Task: estimate the PBEsol+D3 result for Cs$_{2}$LaAgI$_{6}$(10$\bar{1}$0) surface in P$\bar{3}$m1 (21.7 Å film) (remark: doubtful: it includes the strain energy of another functional's geometry).
Answer: surface energy per unit area 0.22 J m-2

Task: estimate the SevenNet-l3i5 (machine-learned potential) result for KCuFCl$_{2}$(100) surface in I4/mcm (3.5 Å film).
Answer: surface energy per unit area 0.13 J m-2

Task: estimate the DFT-PBEsol result for L12 ytterbium trialuminide(311) surface (7.6 Å film).
Answer: surface energy per unit area 1.48 J m-2

Q: What does HSE12 give for the (11-20) surface of Ti4SnBiN2 in P-6m2 (8.0 Å film) (remark: doubtful: it includes the strain energy of another functional's geometry)?
A: The surface energy per unit area is 1.30 J m-2.

Q: What does DFT-r2SCAN give for TiMo$_{3}$(010) surface in P2$_{1}$/m (4.4 Å film)?
A: The surface energy per unit area is 2.79 J m-2.

Task: estimate the r2SCAN+SOC result for La$_{2}$Pd$_{6}$B(0001) surface in R$\bar{3}$m (20.5 Å film) (remark: doubtful: it includes the strain energy of another functional's geometry).
Answer: surface energy per unit area 0.94 J m-2

Q: What does DFT-HSE06 give for NiCu$_{4}$(110) surface in I4/m (11.9 Å film) (remark: doubtful: it includes the strain energy of another functional's geometry)?
A: The surface energy per unit area is 1.60 J m-2.

Task: estimate the WC result for ScPd$_{5}$Ag$_{2}$(100) surface in I4/mmm (8.0 Å film) (remark: doubtful: it includes the strain energy of another functional's geometry).
Answer: surface energy per unit area 1.72 J m-2

Q: What does DFT-HSE06 give for Sr$_{3}$SSe$_{2}$(11$\bar{2}$0) surface in P$\bar{3}$m1 (8.7 Å film)?
A: The surface energy per unit area is 0.76 J m-2.

Task: estimate the DFT (LDA) result for TeSe(001) surface in P2$_{1}$2$_{1}$2$_{1}$ (5.6 Å film) (remark: doubtful: it includes the strain energy of another functional's geometry).
Answer: surface energy per unit area 0.22 J m-2

Q: What does SevenNet-l3i5 (machine-learned potential) give for Fe$_{2}$Pt$_{2}$PdNi(010) surface in Cm (3.8 Å film)?
A: The surface energy per unit area is 1.26 J m-2.

Q: What does r2SCAN+rVV10 give for CoPt$_{2}$Ni$_{2}$Si$_{4}$(11$\bar{2}$0) surface in P3m1 (3.9 Å film)?
A: The surface energy per unit area is 1.79 J m-2.

Task: estimate the DFT (LDA) result for CaYS$_{2}$(11$\bar{2}$0) surface in P6$_{3}$/mmc (9.7 Å film) (remark: doubtful: it includes the strain energy of another functional's geometry).
Answer: surface energy per unit area 1.18 J m-2

Q: What does DFT-r2SCAN give for Ni$_{2}$CuIn(100) surface in I$\bar{4}$m2 (7.5 Å film)?
A: The surface energy per unit area is 1.67 J m-2.

Task: estimate the DFT (LDA) result for MgNi$_{3}$(0001) surface in P6$_{3}$/mmc (4.1 Å film).
Answer: surface energy per unit area 1.84 J m-2

Q: What does EAM (force field) give for Pt$_{2}$Pd$_{3}$Cu(110) surface in P4/mmm (7.8 Å film)?
A: The surface energy per unit area is 1.90 J m-2.

Q: What does DFT-PBEsol give for the (100) surface of LaRhNiSnSb in P4/nmm (4.4 Å film)?
A: The surface energy per unit area is 1.08 J m-2.

Q: What does DFT-HSE06 give for Ta$_{2}$RuNiSi$_{2}$(11$\bar{2}$0) surface in R3m (4.1 Å film) (remark: doubtful: it includes the strain energy of another functional's geometry)?
A: The surface energy per unit area is 2.51 J m-2.

Q: What does DFT-r2SCAN give for MgBeZn$_{2}$Te$_{4}$(11$\bar{2}$0) surface in P3m1 (6.4 Å film)?
A: The surface energy per unit area is 0.29 J m-2.

Q: What does HSEsol give for the (10-10) surface of ScAuSn in P63mc (3.9 Å film) (remark: doubtful: it includes the strain energy of another functional's geometry)?
A: The surface energy per unit area is 1.53 J m-2.

Task: estimate the r2SCAN+SOC result for BaCu$_{2}$Si(100) surface in Pmmn (4.2 Å film) (remark: doubtful: it includes the strain energy of another functional's geometry).
Answer: surface energy per unit area 0.93 J m-2

Q: What does DFT-r2SCAN give for La$_{3}$FeGa$_{3}$Ge$_{2}$(10$\bar{1}$0) surface in P$\bar{6}$2m (18.5 Å film)?
A: The surface energy per unit area is 0.84 J m-2.

Task: estimate the SOGGA result for the (110) surface of Ba3Rh in Cmcm (12.2 Å film) (remark: doubtful: it includes the strain energy of another functional's geometry).
Answer: surface energy per unit area 0.55 J m-2

Task: estimate the DFT-r2SCAN result for MgNiP(100) surface in P4/nmm (9.4 Å film).
Answer: surface energy per unit area 1.17 J m-2

Q: What does DFT (LDA) give for ordered Cd$_{0.2}$Hg$_{0.4}$Zn$_{0.4}$Se(100) surface in Imm2 (8.3 Å film) (remark: doubtful: it includes the strain energy of another functional's geometry)?
A: The surface energy per unit area is 0.38 J m-2.

Q: What does DFT-HSE06 give for the (001) surface of Sr4IrPd in C2/c (9.6 Å film) (remark: doubtful: it includes the strain energy of another functional's geometry)?
A: The surface energy per unit area is 0.46 J m-2.

Task: estimate the PET-OMAD-S (machine-learned potential) result for a (010) slab of iridium diphosphide (IrP$_{2}$) in P2$_{1}$/c (8.7 Å film).
Answer: surface energy per unit area 1.90 J m-2

Task: estimate the r2SCAN+rVV10 result for BaYNO(100) surface in Pca2$_{1}$ (10.7 Å film).
Answer: surface energy per unit area 0.99 J m-2

Q: What does PET-MAD-S 1.6 (machine-learned potential) give for AuGa(110) surface in Pnma (9.3 Å film)?
A: The surface energy per unit area is 0.80 J m-2.

Q: What does DFT-PBEsol give for La$_{2}$ZnIn(110) surface in P4/mmm (10.6 Å film) (remark: doubtful: the cells may differ in a second way, such as a distortion that only some of them made, so their differences needn't come from the stated change)?
A: The surface energy per unit area is 0.85 J m-2.

Task: estimate the DFT-HSE06 result for TaPd(100) surface in P4/nmm (4.9 Å film) (remark: doubtful: it includes the strain energy of another functional's geometry).
Answer: surface energy per unit area 2.65 J m-2

Task: estimate the DFT-PBEsol result for Ca$_{2}$Zr$_{3}$O$_{8}$(100) surface in C2/m (5.2 Å film).
Answer: surface energy per unit area 0.76 J m-2